According to PET-OMat-S (machine-learned potential), hcp iron (space group #194) (+0.75% biaxial strain in the (11-20) plane) has a strain energy of 1.544 meV per atom and an average in-plane stress (tensile positive) of 2.900 GPa.
At the DFT-r2SCAN level, CaZn7O8 (space group #156) (+2.25% biaxial strain in the (10-10) plane, other dimensions held) shows a strain energy of 11.05 meV per atom and an average in-plane stress (tensile positive) of 6.086 GPa.
At the DFT (LDA) level, AlB3N4 (space group #215) (+3% uniaxial strain along [111]) shows a strain energy of 12.32 meV per atom and a σ (uniaxial, tension positive) of 19.24 GPa.
At the DFT-PBEsol level, aluminium arsenate (space group #152) (+0.75% biaxial strain in the (0001) plane) shows a strain energy of 0.288 meV per atom and an average in-plane stress (tensile positive) of 0.433 GPa.
According to DFT-PBEsol, Na2SnGeCl6 (space group #146) (-1.5% uniaxial strain along [1-100]) has a strain energy of 0.208 meV per atom and a σ (uniaxial, tension positive) of -0.164 GPa.
According to DFT (LDA), sodium cadmium phosphate (space group #82) (+3% biaxial strain in the (100) plane, other dimensions held) has a strain energy of 10.26 meV per atom and an average in-plane stress (tensile positive) of 3.492 GPa.
According to PET-OMAD-S (machine-learned potential), Y3AlN (space group Pm-3m) (+0.8% biaxial strain in the (111) plane) has a strain energy of 1.648 meV per atom and an average in-plane stress (tensile positive) of 1.565 GPa.
According to PET-OMat-S (machine-learned potential), ordered AlP0.6Sb0.4 (space group #160) (-1.5% biaxial strain in the (10-10) plane) has a strain energy of 4.433 meV per atom and an average in-plane stress (tensile positive) of -1.973 GPa.
According to SOGGA, AgHg2InS4 (space group I-42m) (+1% uniaxial strain along [001]) has a strain energy of 0.181 meV per atom and a σ (uniaxial, tension positive) of 0.249 GPa.
According to MACE-MPA-0 (machine-learned potential), Mg3Nb2O8 (space group #12) (-1.5% uniaxial strain along [001]) has a strain energy of 1.266 meV per atom and a σ (uniaxial, tension positive) of -2.175 GPa.
At the GFN1-xTB (tight binding) level, delta-titanium mononitride (+2% biaxial strain in the (111) plane, other dimensions held) shows a strain energy of 13.13 meV per atom and an average in-plane stress (tensile positive) of 9.814 GPa.
According to PET-OMAD-S (machine-learned potential), B1 zirconium monocarbide (-1.5% biaxial strain in the (110) plane) has a strain energy of 8.168 meV per atom and an average in-plane stress (tensile positive) of -7.000 GPa.